DFT results

According to PBEsol, a neutral Mg self-interstitial in Mg$_{3}$Si$_{2}$ (P4/mbm, #127) (40-site supercell) has an electronic DOS in a window of about ±0.4 eV centered on the Fermi energy of 0.316 states/eV per atom.
According to HSE06, neutral antisite Ca on the Sn sublattice in Al$_{4}$Ca$_{3}$Sn$_{2}$ (P31m, #157) (54-site supercell) has an electronic DOS in a window of about ±0.4 eV centered on the Fermi energy of 0.301 states/eV per atom.
According to LDA, Co$_{2}$Sc$_{3}$Zn$_{3}$ (P$\bar{6}$2m, #189) has an electronic DOS in a window of about ±0.4 eV centered on the Fermi energy of 0.808 states/eV per atom.
According to BEEF-vdW, Co at the Ni position (site 4 of 6) in FeMn$_{4}$Ni$_{15}$ (P4/mmm, #123) (6.67% Co-doped) has an electronic DOS in a window of about ±0.4 eV centered on the Fermi energy of 0.985 states/eV per atom, a DOS spin polarization near E$_{F}$ of -3.28 %, a net magnetic moment of the simulation cell (spin only) of 24.44 μB and a largest local magnetic moment (spin contribution) of 3.245 μB.